Simulation summary

CH3CH(CH3)OH adsorbed on Ir(111) precovered with 1.9 (Cp) per nm² (1.61 nm² cell) was studied in optB88-vdW//rev-vdW-DF2 (remark: the same calculation in rev-vdW-DF2 missed its lab check on clean surfaces; the layer has a lower arrangement that the search missed), where its adsorption energy (negative if bound) equals -0.77 eV. Within HISS, an ordinary Ge–Ge bond in the vicinity of the interface of nitrided GeO2 with (001) germanium (1.1 Å into the Ge from interface 2, at a site bonded to 3 Ge + 1 N) (remark: one site in one model; one charge is only metastable; the same calculation in HSE06 missed its lab check) is found to have a transition level above valence band of Ge (+2/0) of -0.53 eV. An O atom (bonded to 1 In and 2 Ga; 2.80 Å from the defect) at an O vacancy holding one H (charge -1; as H on metal; the missing O was bonded to 1 In and 2 Ga; nearest metals Ga at 1.7 Å, In at 1.8 Å, Ga at 2.2 Å, Ga at 3.2 Å and Ga at 3.3 Å) in amorphous indium-gallium oxide (1:5 In:Ga) was studied in LAK on r²SCAN geometries (remark: such values missed their lab check; a learned potential made the glass; metals trap two of the electrons, and in HSE06 such forms are almost never as stable as charge +1), where its quadrupole coupling C_Q of ¹⁷O equals 4.77 MHz. O out-diffusion at the Rh(100) surface (1.7 O atoms/nm², from its most stable site 2.15 to 4.3 Å deep to that up to 2.15 Å deep) was studied in RPBE on rescaled rev-vdW-DF2 geometries (remark: not checked against measurements; the saddle leads to a state with a displaced host atom; not the effective barrier, as the route passes a lower minimum that would trap the atom), where its energy of the saddle point relative to the starting site (without zero-point energy) equals 1.32 eV.